Relaxed structures from a DFT study of a free-standing (110) film of 6 cation layers cut from rutile (P42/mnm) TiO2; 2×1 cell, bare, doped with 1 Ca for Ti and 1 O vacancy per 38 Å² cell

They can include metastable forms, forms that only their symmetry keeps from distorting, and reference structures, such as a clean host or a free molecule. Many lattices were held, and may come from another functional. Learned potentials proposed many of the starting structures, and made any amorphous part.

A film (1 Ca, 47 O and 23 Ti atoms), relaxed in r2SCAN+rVV10:
71
Lattice="5.9013 0 0 0 6.4826 0 0 0 32.8" pbc="T T F"
O 0.105 3.258 6.979
O 3.056 3.258 6.979
Ti 1.579 3.261 8.038
Ti 4.531 3.261 8.038
O 1.582 5.279 8.149
O 4.533 5.28 8.149
O 1.582 1.238 8.152
O 4.532 1.238 8.152
Ti 0.108 0.018 8.491
Ti 3.058 0.018 8.49
O 0.107 3.256 9.527
O 3.058 3.256 9.524
O 0.11 0.01 10.282
O 3.06 0.009 10.282
Ti 3.062 3.246 11.344
Ti 0.111 3.246 11.352
O 1.587 1.963 11.521
O 4.536 1.963 11.521
O 1.586 4.536 11.523
O 4.535 4.537 11.522
Ti 1.588 0.003 11.681
Ti 4.537 0.003 11.681
O 0.111 0.006 12.836
O 3.061 0.005 12.836
O 0.11 3.25 13.511
O 3.061 3.251 13.507
Ti 1.595 3.248 14.695
Ti 4.53 3.248 14.7
O 1.585 1.265 14.806
O 4.535 1.265 14.807
O 1.584 5.231 14.818
O 4.537 5.231 14.818
Ti 0.12 0.009 14.939
Ti 3.07 0.007 14.949
O 0.111 3.242 16.046
O 3.062 3.239 16.05
O 0.116 0.027 16.826
O 3.064 0.017 16.828
Ti 0.116 3.252 17.912
Ti 3.063 3.253 17.971
O 1.591 4.532 18.016
O 4.539 4.533 18.013
Ti 4.554 0.006 18.147
O 1.582 1.978 18.059
O 4.55 1.976 18.056
Ti 1.593 0.007 18.159
O 3.069 0.031 19.385
O 0.116 6.431 19.375
O 0.106 3.321 19.972
O 3.07 3.318 19.967
Ti 4.52 3.317 21.136
O 1.531 1.297 21.282
O 4.601 1.305 21.275
Ti 1.477 3.317 21.287
Ti 0.138 0.044 21.442
Ti 3.089 0.104 21.408
O 1.663 5.273 21.418
O 4.466 5.268 21.416
O 3.043 3.065 22.442
O 0.11 3.355 22.498
O 3.124 0.478 23.417
O 0.142 6.446 23.361
Ti 3.171 2.407 24.142
O 3.512 4.236 24.561
Ca 0.063 4.106 24.702
Ti 0.267 0.725 24.962
O 4.795 2.076 24.958
O 1.567 2.227 24.988
Ti 3.265 5.918 24.962
O 1.603 5.995 25.681
O 4.883 6.107 25.821

A film (1 Ca, 47 O and 23 Ti atoms), relaxed in r2SCAN+rVV10:
71
Lattice="5.9013 0 0 0 6.4826 0 0 0 33.7" pbc="T T F"
O 2.931 3.105 7.019
O 5.881 3.105 7.019
Ti 1.456 3.107 8.078
Ti 4.406 3.107 8.078
O 1.456 1.084 8.172
O 4.404 1.084 8.172
O 1.456 5.126 8.172
O 4.405 5.126 8.173
Ti 2.93 6.348 8.504
Ti 5.88 6.348 8.509
O 2.93 3.1 9.568
O 5.881 3.1 9.567
O 2.928 6.342 10.297
O 5.88 6.343 10.297
Ti 2.929 3.088 11.392
Ti 5.879 3.088 11.391
O 1.453 1.812 11.562
O 4.405 1.812 11.561
O 1.452 4.383 11.554
O 4.404 4.383 11.554
Ti 1.461 6.325 11.696
Ti 4.395 6.325 11.694
O 2.928 6.33 12.842
O 5.878 6.331 12.847
O 2.926 3.116 13.567
O 5.875 3.117 13.568
O 1.446 1.127 14.802
O 4.404 1.128 14.805
Ti 1.455 3.105 14.755
Ti 4.405 3.105 14.756
O 1.445 5.088 14.85
O 4.406 5.089 14.851
Ti 5.875 6.35 14.893
Ti 2.924 6.355 14.995
O 2.919 3.089 16.121
O 5.872 3.082 16.13
O 2.918 6.411 16.82
O 5.874 6.418 16.808
Ti 2.916 3.167 18.016
Ti 5.863 3.166 18.025
O 1.436 4.41 18.044
O 4.397 4.41 18.035
Ti 4.462 6.404 18.145
O 1.45 1.874 18.189
O 4.384 1.873 18.178
Ti 1.376 6.404 18.151
O 5.867 6.326 19.307
O 2.924 6.257 19.351
O 2.919 3.348 20.116
O 5.842 3.335 20.153
Ti 2.913 6.461 21.159
O 1.582 1.259 21.327
O 4.249 1.268 21.322
Ti 1.439 3.135 21.294
Ti 4.348 3.115 21.387
O 1.626 5.115 21.882
O 4.125 5.192 22.04
Ca 5.875 0.147 22.451
O 5.848 2.942 22.689
O 2.897 3.038 22.717
Ti 2.753 4.72 23.552
O 2.509 0.048 24.192
O 1.173 4.372 24.415
O 5.164 1.081 24.46
Ti 5.802 3.113 24.56
O 4.341 4.468 24.799
Ti 4.532 6.29 25.588
Ti 1.616 0.592 25.771
O 1.071 2.298 25.778
O 0.2 6.108 26.467
O 3.193 0.375 26.681

A film (1 Ca, 47 O and 23 Ti atoms), relaxed in r2SCAN+rVV10:
71
Lattice="5.9013 0 0 0 6.4826 0 0 0 33.7" pbc="T T F"
O 0.035 3.051 7
O 2.986 3.051 7
Ti 1.51 3.048 8.059
Ti 4.461 3.048 8.059
O 1.511 1.029 8.161
O 4.46 1.029 8.161
O 1.511 5.07 8.168
O 4.46 5.07 8.168
Ti 0.035 6.291 8.506
Ti 2.986 6.291 8.502
O 0.035 3.049 9.548
O 2.986 3.049 9.548
O 0.036 6.3 10.293
O 2.986 6.3 10.293
Ti 0.035 3.064 11.369
Ti 2.986 3.064 11.369
O 1.51 4.342 11.54
O 4.462 4.342 11.54
O 1.511 1.773 11.551
O 4.462 1.773 11.551
Ti 1.518 6.307 11.696
Ti 4.456 6.307 11.696
O 0.036 6.292 12.846
O 2.987 6.292 12.841
O 0.037 3.067 13.553
O 2.988 3.067 13.551
Ti 1.515 3.063 14.73
Ti 4.462 3.063 14.731
O 1.51 1.081 14.812
O 4.467 1.081 14.814
O 1.509 5.037 14.842
O 4.468 5.038 14.842
Ti 0.039 6.307 14.924
Ti 2.989 6.306 15.004
O 0.038 3.039 16.109
O 2.988 3.041 16.103
O 0.042 6.339 16.82
O 2.99 6.335 16.829
Ti 0.037 3.077 17.978
Ti 2.989 3.085 17.984
O 4.464 1.806 18.15
O 1.514 4.34 18.052
O 4.464 4.34 18.054
O 1.515 1.806 18.157
Ti 1.462 6.313 18.186
Ti 4.524 6.317 18.171
O 0.039 6.259 19.325
O 2.994 6.246 19.387
O 0.038 3.229 20.125
O 2.982 3.212 20.09
Ti 3.072 0.035 21.24
O 4.398 1.226 21.303
Ti 1.535 3.031 21.255
Ti 4.472 3.165 21.314
O 1.618 1.186 21.37
O 1.693 5.009 21.788
O 4.267 5.005 21.758
Ca 0.027 6.468 22.391
O 0.009 3.022 22.728
O 2.975 2.993 22.727
Ti 2.674 4.689 23.377
O 3.169 0.006 23.494
O 5.489 0.97 24.439
O 1.082 4.805 24.398
Ti 5.749 3.498 24.527
O 4.187 4.53 24.815
Ti 4.023 6.424 25.271
Ti 0.689 0.924 25.934
O 2.495 0.469 26.06
O 0.512 2.722 26.052
O 5.266 0.004 26.7

A film (1 Ca, 47 O and 23 Ti atoms), relaxed in r2SCAN+rVV10:
71
Lattice="5.9013 0 0 0 6.4826 0 0 0 33.2" pbc="T T F"
O 2.928 3.352 6.997
O 5.88 3.352 6.995
O 4.405 1.333 8.147
Ti 1.451 3.356 8.056
Ti 4.405 3.356 8.055
O 1.455 5.377 8.14
O 4.405 5.377 8.137
O 1.455 1.333 8.15
Ti 2.93 0.113 8.475
Ti 5.88 0.113 8.477
O 2.931 3.355 9.541
O 5.879 3.355 9.545
O 2.933 0.1 10.268
O 5.876 0.1 10.268
Ti 2.928 3.331 11.365
Ti 5.88 3.331 11.379
O 1.456 2.056 11.518
O 4.404 2.056 11.526
O 1.455 4.631 11.533
O 4.404 4.631 11.54
Ti 1.455 0.086 11.654
Ti 4.401 0.085 11.666
O 2.923 0.108 12.816
O 5.886 0.111 12.814
O 2.921 3.329 13.529
O 5.888 3.333 13.538
Ti 1.472 3.334 14.749
Ti 4.392 3.338 14.722
O 4.405 5.321 14.746
O 1.455 1.355 14.838
O 4.4 1.358 14.789
O 1.451 5.325 14.807
Ti 2.939 0.094 14.908
Ti 5.865 0.093 14.88
O 5.873 3.35 16.091
O 2.938 3.373 16.086
O 2.998 0.036 16.784
O 5.789 0.041 16.761
Ti 1.422 6.43 17.842
O 1.477 2.042 18.021
O 4.39 2.053 18.001
Ti 5.865 3.291 17.966
Ti 2.974 3.348 18.085
O 1.442 4.582 18.086
O 4.424 4.603 18.215
Ti 4.391 0.118 18.326
O 0.087 0.26 19.225
O 2.767 0.238 19.304
O 0.103 2.972 19.975
O 2.856 3.089 20.039
Ti 1.519 1.64 20.152
O 4.475 5.085 21.198
Ti 4.657 3.169 21.332
O 4.305 1.39 21.404
O 1.107 0.679 21.529
Ca 2.044 5.055 21.943
Ti 4.94 6.449 22.283
O 0.17 3.329 22.654
O 3.27 3.306 22.797
O 3.52 6.178 23.485
O 0.289 6.054 23.646
Ti 0.26 3.073 24.429
Ti 3.231 2.992 24.509
O 1.715 1.776 24.718
O 4.752 1.763 24.702
O 1.764 4.256 24.889
O 4.701 4.194 25.086
Ti 4.648 6.168 25.148
Ti 1.64 6.298 25.093
O 3.172 6.33 26.129
O 0.278 6.342 26.205

A film (1 Ca, 47 O and 23 Ti atoms), relaxed in r2SCAN+rVV10:
71
Lattice="5.9013 0 0 0 6.4826 0 0 0 33.6" pbc="T T F"
O 0.003 3.231 6.984
O 2.954 3.231 6.984
Ti 1.478 3.228 8.043
Ti 4.43 3.228 8.043
O 1.479 1.208 8.14
O 4.429 1.208 8.14
O 1.479 5.25 8.146
O 4.429 5.249 8.146
Ti 0.003 6.47 8.482
Ti 2.954 6.47 8.477
O 0.004 3.229 9.533
O 2.954 3.229 9.532
O 0.003 6.478 10.27
O 2.954 6.478 10.27
Ti 0.004 3.236 11.358
Ti 2.955 3.236 11.354
O 1.479 1.951 11.529
O 4.43 1.951 11.53
O 1.479 4.521 11.524
O 4.43 4.521 11.524
Ti 1.485 6.478 11.669
Ti 4.423 6.478 11.669
O 0.004 6.477 12.82
O 2.954 6.477 12.815
O 0.005 3.241 13.543
O 2.955 3.241 13.539
Ti 1.482 3.243 14.726
Ti 4.422 3.243 14.729
O 1.475 1.261 14.799
O 4.435 1.261 14.799
O 1.476 5.221 14.802
O 4.435 5.221 14.801
Ti 0.006 0.005 14.881
Ti 2.956 6.479 14.962
O 0.005 3.24 16.105
O 2.957 3.24 16.098
O 0.005 0.001 16.785
O 2.956 0.001 16.791
Ti 0.008 3.242 17.979
Ti 2.959 3.241 18.015
Ti 1.426 0 18.124
Ti 4.489 0 18.126
O 1.479 1.974 18.091
O 4.435 1.974 18.092
O 1.478 4.511 18.09
O 4.434 4.511 18.09
O 0.007 0 19.297
O 2.956 0 19.309
O 2.956 3.243 20.089
O 0.006 3.243 20.164
Ti 2.956 0.001 21.156
Ti 1.504 3.243 21.321
Ti 4.409 3.243 21.32
O 1.684 1.361 21.538
O 4.229 1.361 21.537
O 1.684 5.124 21.539
O 4.229 5.124 21.539
Ca 0.005 0.002 21.869
O 0.005 3.242 22.803
O 2.956 3.242 22.862
O 0.004 6.482 24.088
Ti 0.005 3.24 24.576
Ti 2.956 3.24 24.612
O 1.483 1.994 25.005
O 4.428 1.995 25.006
O 1.484 4.486 25.008
O 4.427 4.487 25.007
Ti 1.333 6.48 25.405
Ti 4.579 6.481 25.406
O 2.956 0.001 26.188
O 0.006 6.481 26.616

A film (1 Ca, 47 O and 23 Ti atoms), relaxed in r2SCAN+rVV10:
71
Lattice="5.9013 0 0 0 6.4826 0 0 0 33.2" pbc="T T F"
O 0.012 3.217 7.008
O 2.963 3.217 7.008
Ti 1.487 3.214 8.066
Ti 4.438 3.214 8.066
O 1.488 1.196 8.181
O 4.439 1.196 8.18
O 1.488 5.235 8.189
O 4.438 5.235 8.189
Ti 0.013 6.457 8.53
Ti 2.964 6.457 8.53
O 0.013 3.216 9.559
O 2.964 3.215 9.558
O 0.014 6.468 10.319
O 2.966 6.469 10.318
Ti 0.014 3.23 11.374
Ti 2.965 3.23 11.373
O 1.49 1.943 11.569
O 4.441 1.943 11.571
O 1.49 4.508 11.559
O 4.44 4.508 11.561
Ti 1.491 6.474 11.73
Ti 4.441 6.474 11.733
O 0.016 6.465 12.875
O 2.964 6.461 12.874
O 0.018 3.235 13.573
O 2.964 3.233 13.573
Ti 1.49 3.233 14.739
Ti 4.439 3.233 14.737
O 1.492 1.255 14.859
O 4.44 1.254 14.85
O 1.486 5.204 14.877
O 4.447 5.204 14.869
Ti 0.013 6.477 15.027
Ti 2.966 6.474 15.026
O 0.014 3.203 16.126
O 2.976 3.233 16.132
O 0.003 0.016 16.877
O 2.976 0.005 16.865
Ti 0.029 3.23 17.97
Ti 2.972 3.266 17.983
O 1.475 4.502 18.097
O 4.47 4.495 18.146
Ti 1.479 0.007 18.248
O 1.521 1.974 18.16
O 4.427 1.98 18.204
Ti 4.433 0.004 18.28
O 2.948 6.405 19.383
O 0.019 6.482 19.447
O 0.133 3.208 20.132
O 2.924 3.429 20.177
Ti 4.525 3.318 21.205
Ti 1.539 2.806 21.33
O 1.384 1.082 21.374
O 4.751 5.142 21.423
O 4.251 1.446 21.555
Ti 5.572 0.275 21.724
Ca 2.7 5.842 21.651
O 2.864 3.54 22.642
O 0.142 3.235 22.655
O 0.069 0.031 23.434
O 2.978 6.414 23.711
Ti 0.044 3.226 24.495
Ti 2.978 3.391 24.479
O 1.549 2.074 24.807
O 4.435 2.074 24.753
O 1.481 4.48 24.93
O 4.498 4.482 24.87
Ti 1.578 0.057 25.049
Ti 4.396 0.054 25.035
O 0.03 0.08 26.029
O 2.997 0.085 26.192

A film (1 Ca, 47 O and 23 Ti atoms), relaxed in r2SCAN+rVV10:
71
Lattice="5.9013 0 0 0 6.4826 0 0 0 33" pbc="T T F"
O 0.004 3.282 7.007
O 2.956 3.281 7.006
Ti 1.481 3.279 8.066
Ti 4.429 3.279 8.067
O 1.48 1.257 8.178
O 4.43 1.257 8.18
O 1.48 5.302 8.184
O 4.43 5.302 8.186
Ti 0.005 0.038 8.525
Ti 2.954 0.039 8.526
O 0.007 3.275 9.544
O 2.954 3.279 9.559
O 0.007 0.042 10.32
O 2.952 0.045 10.322
Ti 0.006 3.289 11.361
Ti 2.958 3.289 11.393
O 4.43 1.99 11.546
O 1.476 4.573 11.544
O 4.435 4.574 11.536
O 1.482 1.99 11.553
Ti 1.48 0.05 11.72
Ti 4.431 0.049 11.712
O 2.96 0.017 12.888
O 0 0.055 12.888
O 0 3.289 13.475
O 2.97 3.294 13.524
Ti 1.447 3.303 14.693
Ti 4.474 3.296 14.721
O 1.515 1.296 14.837
O 4.396 1.289 14.886
O 1.45 5.27 14.856
O 4.455 5.277 14.905
Ti 2.946 0.028 14.985
Ti 0.002 0.079 14.988
O 0.02 3.226 15.942
O 2.956 3.304 16.105
O 0.092 0.224 16.91
O 2.835 6.392 16.922
Ti 3.294 3.511 17.903
Ca 0.263 2.471 17.991
O 4.077 1.89 18.132
O 4.632 4.622 18.093
O 1.555 4.239 18.175
Ti 1.394 5.99 18.177
Ti 4.296 0.036 18.347
O 0.028 0.191 19.364
O 2.81 6.402 19.426
O 2.94 3.228 20.113
O 0.01 3.145 20.19
Ti 1.479 3.248 21.295
Ti 4.425 3.243 21.263
O 4.384 1.254 21.432
O 1.433 5.183 21.417
O 4.431 5.191 21.37
O 1.481 1.262 21.476
Ti 5.886 0.017 21.622
Ti 2.927 6.465 21.634
O 2.954 3.244 22.694
O 5.881 3.232 22.709
O 2.939 6.415 23.443
O 5.877 6.456 23.435
Ti 2.941 3.215 24.483
Ti 5.889 3.206 24.489
O 1.47 1.982 24.808
O 4.407 1.982 24.818
O 1.462 4.429 24.838
O 4.415 4.428 24.848
Ti 1.464 6.447 24.936
Ti 4.414 6.447 24.938
O 2.936 6.458 25.994
O 5.89 6.454 25.993
